| Compound | Case | Theory | Remark | Result |
|---|---|---|---|---|
| amorphous In-Ga-O with In:Ga = 1:2 | Ga atom (bonded to 5 O; 2.62 Å from the defect) at an O vacancy with one H 3.6 Å away (charge -1; as H on metal; the missing O was bonded to 1 In and 2 Ga; the metals nearest to the vacant site are In at 1.5 Å, Ga at 1.7 Å, In at 2.5 Å, Ga at 3.0 Å and Ga at 3.3 Å) | r²SCAN | such values missed their lab check; a learned potential made the glass; metals trap two of the electrons, and in HSE06 such forms are almost never as stable as charge +1; the sign means little, as η is near 1 | quadrupole coupling C_Q of ⁷¹Ga 22.3 MHz; field-gradient asymmetry η 0.98 |
| amorphous In-Ga oxide (In:Ga = 1:5) | Ga atom (bonded to 5 O at 1.85 to 2.30 Å), defect-free, quenched sample 6 | r2SCAN with semicore states | such values missed their lab check; a learned potential made the glass; the sign means little, as η is near 1 | quadrupole coupling C_Q of ⁷¹Ga -10.7 MHz |
| amorphous Ga2O3 | Ga atom (bonded to 5 O; 3.71 Å from the defect) at an O vacancy with one H 2.4 Å away (charge -1; as H on metal; the missing O was bonded to 4 Ga; the metals nearest to the vacant site are Ga at 1.2 Å, Ga at 1.5 Å, Ga at 3.2 Å, Ga at 3.4 Å and Ga at 3.4 Å) | LAK on r2SCAN geometries | such values missed their lab check; a learned potential made the glass; metals trap two of the electrons | quadrupole coupling C_Q of ⁷¹Ga 7.4 MHz |
| amorphous Ga-Zn-O with Ga:Zn = 5:1 | Ga atom (bonded to 5 O; to 4 O without the defect; 2.32 Å from the defect) at interstitial H (charge +1; as a hydroxyl; nearest metals Ga at 2.3 Å, Ga at 2.3 Å, Ga at 2.5 Å, Ga at 3.3 Å and Ga at 3.3 Å) | HSE06 on r2SCAN geometries | such values missed their lab check; a learned potential made the glass | quadrupole coupling C_Q of ⁷¹Ga 16.2 MHz |